Computed values

vanadium tungsten nitride (V2WN3) (P3), +2% (0001) biaxial strain, out-of-plane dimension fixed by CHGNet 0.3.0 (machine-learned potential) → E_strain 10.97 meV/atom, mean in-plane stress σ∥ (positive = tensile) 7.881 GPa
Hf-Ti-Mo-Pd compound HfTiMoPd (P4mm), biaxial ε∥ = +1.2%, (001) plane by PET-OMat-S (machine-learned potential) → E_strain 3.946 meV/atom, mean in-plane stress σ∥ (positive = tensile) 3.016 GPa
aluminum indium bismuth selenide (AlInBi4Se8) (P2/m), uniaxial strain ∥ [100]: -1% by CHGNet 0.3.0 (machine-learned potential) → E_strain 0.165 meV/atom, applied uniaxial stress (σ > 0 for tension) -0.203 GPa
nickel germanide (Ni2Ge) (P4/nmm), biaxial ε∥ = -1%, (001) plane by r²SCAN → E_strain 2.157 meV/atom, mean in-plane stress σ∥ (positive = tensile) -2.854 GPa
tungsten vanadium oxide (WV3O8) (Cmmm), +2% (001) biaxial strain, out-of-plane dimension fixed by PET-OMat-S (machine-learned potential) → E_strain 10.58 meV/atom, mean in-plane stress σ∥ (positive = tensile) 7.317 GPa
magnesium beryllium zinc sulfide (MgBe2Zn2S5) (R3m), biaxial ε∥ = -1%, (10-10) plane by SevenNet-l3i5 (machine-learned potential) → E_strain 1.586 meV/atom, mean in-plane stress σ∥ (positive = tensile) -1.390 GPa
SnAg2SSe2 (Cmc2_1), applied [010]–[100] shear of +1.12% by SOGGA → E_strain 0.119 meV/atom, τ 0.134 GPa
CsAs4N3O6 (P6/mmm), +3.6% shear strain between [1-100] and [11-20] by GAM → E_strain 2.726 meV/atom, τ 1.280 GPa